First-principles data

With HSE06 on r2SCAN geometries, we obtain for an O atom (neighbours Ga at 1.85 Å (which has 4 O), Ga at 1.87 Å (3 O), Ga at 1.92 Å (4 O); 2.62 Å from the defect) at an O vacancy holding two H (charge 0; as two H on metals; the missing O was bonded to 3 Ga; nearest metals Ga at 1.9 Å, Ga at 2.0 Å, Ga at 2.1 Å, Ga at 3.7 Å and Ga at 3.9 Å) in amorphous ternary oxide containing indium and gallium in a mole ratio of 1 to 5 (remark: such values missed their lab check; a learned potential made the glass) a ¹⁷O NMR quadrupolar coupling parameter C_Q of 5.68 MHz and a quadrupolar asymmetry parameter η_Q of 0.25.

Calculations on an O atom (bonded to 1 In, 1 Ga and 1 Zn; 3.12 Å from the defect) at an O vacancy (charge 0; the missing O was bonded to 1 In and 2 Ga; nearest metals Ga at 1.5 Å, Ga at 1.6 Å, In at 2.3 Å, Zn at 2.9 Å and Zn at 2.9 Å) in amorphous In-Ga-Zn oxide (In:Ga:Zn = 1:2:1) with LAK on r2SCAN geometries (remark: such values missed their lab check; a learned potential made the glass; the sign means little, as η is near 1) yield a ¹⁷O NMR quadrupolar coupling parameter C_Q of -3.52 MHz.

Calculations on an O atom (bonded to 2 Ga and 2 Zn; 2.75 Å from the defect) at an O vacancy (charge +2; the missing O was bonded to 1 In and 2 Ga; nearest metals Ga at 2.2 Å, In at 2.2 Å, Ga at 2.8 Å, Zn at 3.0 Å and In at 3.1 Å) in amorphous phase of In-Ga-Zn-O with 2:3:1 cation stoichiometry with HSE06 on r2SCAN geometries (remark: such values missed their lab check; a learned potential made the glass) yield a ¹⁷O NMR quadrupolar coupling parameter C_Q of -2.55 MHz.

With r2SCAN, we obtain for an O atom (bonded to 1 Ga and 2 Zn; 3.41 Å from the defect) at interstitial H (charge +1; as a hydroxyl; nearest metals Zn at 2.5 Å, Zn at 2.5 Å, Zn at 2.6 Å, Zn at 2.8 Å and Zn at 2.9 Å) in amorphous ternary oxide containing gallium and zinc in a mole ratio of 1 to 5 (remark: such values missed their lab check; a learned potential made the glass; includes a lasting rearrangement of the glass) a ¹⁷O NMR quadrupolar coupling parameter C_Q of 4.00 MHz and a quadrupolar asymmetry parameter η_Q of 0.48.

With LAK on r2SCAN geometries, we obtain for an O atom (bonded to 3 In and 1 Zn; 3.50 Å from the defect) at interstitial H (charge +1; as a hydroxyl; nearest metals In at 2.6 Å, In at 2.6 Å, In at 2.6 Å, Ga at 2.7 Å and In at 2.8 Å) in amorphous phase of In-Ga-Zn-O with 3:1:1 cation stoichiometry (remark: such values missed their lab check; a learned potential made the glass; includes a lasting rearrangement of the glass) a ¹⁷O NMR quadrupolar coupling parameter C_Q of 2.12 MHz.

With LAK on r2SCAN geometries, we obtain for an O atom (bonded to 2 In and 1 Ga; 2.53 Å from the defect) at interstitial H (charge -1; as a hydroxyl; nearest metals In at 2.6 Å, In at 2.6 Å, In at 2.8 Å, In at 2.9 Å and In at 3.3 Å) in amorphous In-Ga oxide (In:Ga = 2:1) (remark: such values missed their lab check; a learned potential made the glass; metals trap two of the electrons, and in HSE06 such forms are almost never as stable as charge +1) a ¹⁷O NMR quadrupolar coupling parameter C_Q of 4.03 MHz.

With r2SCAN, we obtain for an O atom (bonded to 2 Ga and 1 Zn at 1.84 to 1.94 Å) in amorphous ternary oxide containing gallium and zinc in a mole ratio of 2 to 1 (quenched structure 8, no defects) (remark: such values missed their lab check; a learned potential made the glass) a ¹⁷O NMR quadrupolar coupling parameter C_Q of 4.39 MHz and a quadrupolar asymmetry parameter η_Q of 0.54.

Calculations on an O atom (bonded to 2 In and 2 Zn; 3.42 Å from the defect) at interstitial H (charge -1; as a hydroxyl; nearest metals Zn at 2.5 Å, In at 2.7 Å, Zn at 2.7 Å, Zn at 2.8 Å and In at 3.1 Å) in amorphous phase of In-Ga-Zn-O with 2:1:3 cation stoichiometry with LAK on r2SCAN geometries (remark: such values missed their lab check; a learned potential made the glass; metals trap two of the electrons, and in HSE06 such forms are almost never as stable as charge +1; includes a lasting rearrangement of the glass) yield a ¹⁷O NMR quadrupolar coupling parameter C_Q of -3.46 MHz.

Calculations on an O atom (bonded to 1 In and 2 Ga; 3.87 Å from the defect) at interstitial H (charge -1; as a hydroxyl; nearest metals Ga at 2.5 Å, Ga at 2.6 Å, In at 2.8 Å, In at 3.0 Å and In at 3.1 Å) in amorphous ternary oxide containing indium and gallium in a mole ratio of 1 to 2 with LAK on r2SCAN geometries (remark: such values missed their lab check; a learned potential made the glass; metals trap two of the electrons, and in HSE06 such forms are almost never as stable as charge +1; includes a lasting rearrangement of the glass) yield a ¹⁷O NMR quadrupolar coupling parameter C_Q of 5.88 MHz.

With r2SCAN, we obtain for an O atom (bonded to 4 In; 3.56 Å from the defect) at an O vacancy (charge 0; the missing O was bonded to 3 In and 1 Ga; nearest metals In at 1.5 Å, In at 2.4 Å, Ga at 2.5 Å, In at 2.6 Å and In at 2.8 Å) in amorphous ternary oxide containing indium and gallium in a mole ratio of 3 to 1 (remark: such values missed their lab check; a learned potential made the glass; it may ionize in a larger cell; includes a lasting rearrangement of the glass) a ¹⁷O NMR quadrupolar coupling parameter C_Q of 1.15 MHz and a quadrupolar asymmetry parameter η_Q of 0.85.

With r2SCAN, we obtain for an O atom (bonded to 1 In, 1 Ga and 2 Zn; 2.33 Å from the defect) at interstitial H (charge -1; as H on metal; nearest metals In at 1.9 Å, Ga at 1.9 Å, Zn at 2.0 Å, Ga at 3.1 Å and Ga at 3.3 Å) in amorphous phase of In-Ga-Zn-O with 1:3:2 cation stoichiometry (remark: such values missed their lab check; a learned potential made the glass; usually not the lowest form at this charge) a ¹⁷O NMR quadrupolar coupling parameter C_Q of -1.35 MHz and a quadrupolar asymmetry parameter η_Q of 0.71.

Calculations on an O atom (bonded to 2 In and 1 Zn; 3.41 Å from the defect) at an O vacancy holding one H (charge -1; as H on metal; the missing O was bonded to 1 Ga and 2 Zn; nearest metals Zn at 1.4 Å, Ga at 1.8 Å, Zn at 2.0 Å, Zn at 3.4 Å and In at 3.6 Å) in amorphous phase of In-Ga-Zn-O with 1:1:4 cation stoichiometry with LAK on r2SCAN geometries (remark: such values missed their lab check; a learned potential made the glass; it may ionize in a larger cell; metals trap two of the electrons, and in HSE06 such forms are almost never as stable as charge +1) yield a ¹⁷O NMR quadrupolar coupling parameter C_Q of 5.47 MHz.

With LAK on r2SCAN geometries, we obtain for an O atom (bonded to 3 Ga; 2.74 Å from the defect) at interstitial H (charge -1; as H on metal; nearest metals Ga at 1.7 Å, Ga at 1.9 Å, Ga at 2.7 Å, Ga at 3.3 Å and Ga at 3.4 Å) in amorphous Ga-Zn oxide (Ga:Zn = 5:1) (remark: such values missed their lab check; a learned potential made the glass; usually not the lowest form at this charge) a ¹⁷O NMR quadrupolar coupling parameter C_Q of 5.81 MHz.

Calculations on an O atom (bonded to 1 In, 1 Ga and 2 Zn; 3.88 Å from the defect) at interstitial H (charge -1; as H on metal; nearest metals In at 1.9 Å, In at 2.2 Å, In at 2.7 Å, In at 2.8 Å and Ga at 2.9 Å) in amorphous phase of In-Ga-Zn-O with 3:2:1 cation stoichiometry with HSE06 on r2SCAN geometries (remark: such values missed their lab check; a learned potential made the glass; usually not the lowest form at this charge) yield a ¹⁷O NMR quadrupolar coupling parameter C_Q of 2.75 MHz.

With LAK on r2SCAN geometries, we obtain for an O atom (bonded to 1 Ga and 2 Zn; 3.23 Å from the defect) at interstitial H (charge +1; as a hydroxyl; nearest metals Ga at 2.4 Å, Ga at 2.5 Å, Ga at 2.6 Å, Zn at 2.9 Å and Zn at 3.1 Å) in amorphous Ga-Zn oxide (Ga:Zn = 1:1) (remark: such values missed their lab check; a learned potential made the glass; includes a lasting rearrangement of the glass) a ¹⁷O NMR quadrupolar coupling parameter C_Q of 4.79 MHz.

With LAK on r2SCAN geometries, we obtain for an O atom (bonded to 1 In and 2 Ga; 3.74 Å from the defect) at an O vacancy holding one H (charge +1; as H on metal; the missing O was bonded to 1 In and 2 Ga; nearest metals Ga at 1.9 Å, In at 2.3 Å, Ga at 2.8 Å, In at 3.5 Å and In at 3.6 Å) in amorphous ternary oxide containing indium and gallium in a mole ratio of 1 to 1 (remark: such values missed their lab check; a learned potential made the glass) a ¹⁷O NMR quadrupolar coupling parameter C_Q of 3.74 MHz.

With r2SCAN, we obtain for an O atom (bonded to 2 Ga and 1 Zn; 3.73 Å from the defect) at an O vacancy holding two H (charge 0; as two H on metals; the missing O was bonded to 4 Zn; nearest metals Zn at 1.6 Å, Zn at 1.8 Å, Zn at 2.3 Å, Zn at 2.6 Å and Zn at 3.4 Å) in amorphous ternary oxide containing gallium and zinc in a mole ratio of 1 to 2 (remark: such values missed their lab check; a learned potential made the glass) a ¹⁷O NMR quadrupolar coupling parameter C_Q of 4.74 MHz and a quadrupolar asymmetry parameter η_Q of 0.65.

With HSE06 on r2SCAN geometries, we obtain for an O atom (bonded to 3 In at 2.03 to 2.17 Å) in amorphous In-Zn oxide (In:Zn = 5:1) (defect-free, quenched sample 5) (remark: such values missed their lab check; a learned potential made the glass) a ¹⁷O NMR quadrupolar coupling parameter C_Q of 5.75 MHz.

With r2SCAN, we obtain for an O atom (bonded to 3 In; 3.96 Å from the defect) at an O vacancy with one H 4.4 Å away (charge -1; as H on metal; the missing O was bonded to 2 In and 2 Zn; the metals nearest to the vacant site are In at 1.8 Å, In at 2.0 Å, Zn at 2.2 Å, Zn at 3.2 Å and In at 3.5 Å) in amorphous ternary oxide containing indium and zinc in a mole ratio of 2 to 1 (remark: such values missed their lab check; a learned potential made the glass; the structure isn't a minimum in HSE06; it may ionize in a larger cell; metals trap two of the electrons, and in HSE06 such forms are almost never as stable as charge +1) a ¹⁷O NMR quadrupolar coupling parameter C_Q of 4.21 MHz and a quadrupolar asymmetry parameter η_Q of 0.10.

Calculations on an O atom (bonded to 2 In and 2 Ga; 2.80 Å from the defect) at an O vacancy with one H 4.1 Å away (charge -1; as H on metal; the missing O was bonded to 2 Ga and 1 Zn; the metals nearest to the vacant site are In at 2.0 Å, In at 2.1 Å, In at 2.4 Å, Ga at 2.8 Å and Ga at 3.5 Å) in amorphous InGaZnO4 with HSE06 on r2SCAN geometries (remark: such values missed their lab check; a learned potential made the glass; it may ionize in a larger cell; metals trap two of the electrons, and in HSE06 such forms are almost never as stable as charge +1) yield a ¹⁷O NMR quadrupolar coupling parameter C_Q of -2.06 MHz.

Calculations on an O atom (bonded to 2 In and 2 Ga; 3.91 Å from the defect) at interstitial H (charge +1; as a hydroxyl; nearest metals Ga at 2.3 Å, Ga at 2.4 Å, Ga at 2.7 Å, Ga at 3.0 Å and Ga at 3.0 Å) in amorphous In-Ga-Zn oxide (In:Ga:Zn = 1:4:1) with HSE06 on r2SCAN geometries (remark: such values missed their lab check; a learned potential made the glass) yield a ¹⁷O NMR quadrupolar coupling parameter C_Q of 4.16 MHz.

With LAK on r2SCAN geometries, we obtain for an O atom (bonded to 4 In; 2.78 Å from the defect) at two interstitial H from a split H2 (charge 0; as one H on metal and a hydroxyl; the metals nearest to either H are In at 1.9 Å, In at 2.0 Å, In at 2.5 Å, In at 2.6 Å and In at 2.7 Å) in amorphous In-Ga-Zn oxide (In:Ga:Zn = 10:1:1) (remark: such values missed their lab check; a learned potential made the glass) a ¹⁷O NMR quadrupolar coupling parameter C_Q of 1.91 MHz.

With HSE06 on r2SCAN geometries, we obtain for an O atom (bonded to 1 In and 2 Ga; 3.71 Å from the defect) at interstitial H (charge +1; as a hydroxyl; nearest metals Zn at 2.4 Å, Zn at 2.4 Å, In at 2.6 Å, Ga at 2.7 Å and In at 2.9 Å) in amorphous phase of In-Ga-Zn-O with 5:1:6 cation stoichiometry (remark: such values missed their lab check; a learned potential made the glass) a ¹⁷O NMR quadrupolar coupling parameter C_Q of 4.62 MHz.

Calculations on an O atom (bonded to 2 In and 1 Zn; 3.17 Å from the defect) at an O vacancy (charge 0; the missing O was bonded to 1 In, 1 Ga and 2 Zn; nearest metals Ga at 1.5 Å, Zn at 1.7 Å, Zn at 2.1 Å, In at 2.4 Å and Zn at 3.4 Å) in amorphous In-Ga-Zn oxide (In:Ga:Zn = 4:2:3) with LAK on r2SCAN geometries (remark: such values missed their lab check; a learned potential made the glass) yield a ¹⁷O NMR quadrupolar coupling parameter C_Q of 3.95 MHz.

With HSE06 on r2SCAN geometries, we obtain for an O atom (bonded to 2 In and 1 Zn; 3.83 Å from the defect) at interstitial H (charge -1; as H on metal; nearest metals In at 1.8 Å, Zn at 2.7 Å, In at 2.8 Å, Zn at 2.9 Å and Zn at 2.9 Å) in amorphous ternary oxide containing indium and zinc in a mole ratio of 1 to 5 (remark: such values missed their lab check; a learned potential made the glass; usually not the lowest form at this charge; includes a lasting rearrangement of the glass) a ¹⁷O NMR quadrupolar coupling parameter C_Q of 4.92 MHz.

With HSE06 on r2SCAN geometries, we obtain for an O atom (bonded to 3 Ga; 3.69 Å from the defect) at an O vacancy holding two H (charge 0; as two H on metals; the missing O was bonded to 3 Ga; nearest metals Ga at 1.6 Å, Ga at 2.0 Å, Ga at 2.1 Å, Ga at 3.0 Å and Ga at 3.6 Å) in Ga₂O₃ in the amorphous phase (remark: such values missed their lab check; a learned potential made the glass) a ¹⁷O NMR quadrupolar coupling parameter C_Q of 4.11 MHz.

With HSE06 on r2SCAN geometries, we obtain for an O atom (bonded to 1 Ga and 3 Zn; 2.67 Å from the defect) at an O vacancy with one H 2.9 Å away (charge -1; as H on metal; the missing O was bonded to 1 Ga and 2 Zn; the metals nearest to the vacant site are Ga at 1.5 Å, Zn at 1.7 Å, Zn at 1.8 Å, Zn at 2.7 Å and Ga at 3.3 Å) in amorphous In-Ga-Zn oxide (In:Ga:Zn = 1:3:6) (remark: such values missed their lab check; a learned potential made the glass; metals trap two of the electrons, and in HSE06 such forms are almost never as stable as charge +1) a ¹⁷O NMR quadrupolar coupling parameter C_Q of 3.63 MHz.